Simulation summary

Co3Ga2Sn2 (#12) was studied in DFT-HSE06, where its density of states within about 0.4 eV of the Fermi level equals 0.198 states/eV per atom, its spin polarisation near the Fermi level equals -1.82 % and its largest spin moment on one atom equals 1.095 μB.